DFT results

crystal, symmetry, system, method, remark, calculated energy band gap [eV]
ordered Sr0.5Ca0.5Se2, P2/c, -, HSEsol, -, 1.80
In2Al4N3As3, P3m1, -, optB88-vdW, -, 0.00
WV3C4, Pmm2, -, HSE06 hybrid DFT, -, 0.00
Ag-Sn compound Ag4Sn, C2/m, -, HSE06 hybrid DFT, -, 0.00
ordered InTe0.25Se0.25S0.5, R3m, -, RS-DDH, -, 0.98
cubic antiperovskite Na3TeH, -, -, DD-RSH-CAM, -, 4.30
Mg-Zr compound MgZr3, P-6m2, -, r2SCAN meta-GGA, -, 0.00
Hf-Ag-Cu compound HfAgCu, I4mm, -, sX-LDA, -, 0.00
TlInTeS4, I-4, -, revM11, -, 6.65
ordered Si0.125Ge0.875, P-4m2, -3% uniaxial strain parallel to [110], GFN1-xTB (tight binding), -, 0.00
YPt4In, F-43m, -, HSE06 hybrid DFT, -, 0.00
SnGeSi4, P3m1, -, HSE06 hybrid DFT, doubtful, 0.25
Ni5Al3, Cmmm, +1% biaxial strain in the (100) plane, DFT (PBEsol), -, 0.00
Cu-Rh compound CuRh2, P-3m1, same cell size and shape as IrRh2, vdW-DF2, -, 0.00
Ir-Rh compound IrRh7, Fm-3m, -, rMS-RPBEl, -, 0.00
NaBaSF, P4/nmm, +3.6% uniaxial strain parallel to [001], TM, -, 3.32
Mg-Cu-Ga compound Mg4CuGa, I422, "(100) plane strained biaxially by +3%, remaining dimensions unchanged", HSE03, -, 0.00
In5AlP4Sb2, P3m1, "uniaxial strain ∥ [1-100]: +1.5%, transverse dimensions constant", PBE0, doubtful, 0.36
Ni-Au-Sn compound NiAuSn4, P4/mmm, -, HISS, -, 0.00
ordered Cd0.375Zn0.625S0.625Se0.375, P3m1, -, DFT-LDA, -, 1.00
SrSn4Se5, Immm, -, HSE06 hybrid DFT, -, 0.49
YScAsTe, R3m, -, vdW-DF-C09, -, 0.00
ZrZn5Ga, P4/mmm, -, HSE06 hybrid DFT, -, 0.00
ordered Ga0.625Al0.375Sb0.875As0.125, Pm, -, HSE06 hybrid DFT, -, 1.06